slab model of the orthorhombic Pca21 HfO2 (011) surface (free-standing, 8 cation layers), polar axis c, with 1 HCl taken up on each face per 37 Å² cell
functional: r2SCAN+rVV10
remark: not checked against measurements; it may have no barrier to the lower form; only metastable
bond length averaged over cation layer 1 counting inward from the face toward which the polarization points: 2.124 Å
bond length averaged over cation layer 2 counting inward from the face toward which the polarization points: 2.137 Å
bond length averaged over cation layer 3 counting inward from the face toward which the polarization points: 2.111 Å
bond length averaged over cation layer 4 counting inward from the face toward which the polarization points: 2.119 Å
bond length averaged over cation layer 5 counting inward from the face toward which the polarization points: 2.114 Å
bond length averaged over cation layer 6 counting inward from the face toward which the polarization points: 2.119 Å

slab model of the tetragonal Hf0.5Zr0.5O2 (001) surface (P42/nmc, free-standing, 7 cation layers), indexed on a 3.6 × 3.6 × 5.2 Å cell, Hf and Zr in alternate planes, bare
functional: r2SCAN+rVV10
remark: not checked against measurements
⟨d_bond⟩ in cation layer 1 from the surface (both faces averaged): 2.049 Å
⟨d_bond⟩ in cation layer 2 from the surface (both faces averaged): 2.112 Å
⟨d_bond⟩ in cation layer 3 from the surface (both faces averaged): 2.134 Å
⟨d_bond⟩ in cation layer 4 from the surface (both faces averaged): 2.139 Å

slab model of the tetragonal ZrO2 (001) surface (P42/nmc, free-standing, 12 cation layers), indexed on a 3.6 × 3.6 × 5.2 Å cell, bare
functional: r2SCAN+rVV10
remark: not checked against measurements
⟨d_bond⟩ in cation layer 1 from the surface (both faces averaged): 2.055 Å
⟨d_bond⟩ in cation layer 2 from the surface (both faces averaged): 2.119 Å
⟨d_bond⟩ in cation layer 3 from the surface (both faces averaged): 2.142 Å
⟨d_bond⟩ in cation layer 4 from the surface (both faces averaged): 2.150 Å
⟨d_bond⟩ in cation layer 5 from the surface (both faces averaged): 2.153 Å
⟨d_bond⟩ in cation layer 6 from the surface (both faces averaged): 2.154 Å